First-principles data

1. Si dangling bond (backed by three C) with N in place of the Si near the interface of SiO2 on the polar faces of 4H-SiC (model 3), 0.7 Å into the 4H-SiC from interface 1, the Si face, (0001), of 4H-SiC against SiO2: TASK (remark: one site in one model; one charge is only metastable; the same calculation in HSE06 missed its lab check) -1/-2 trap level above the valence band edge of 4H-SiC 3.11 eV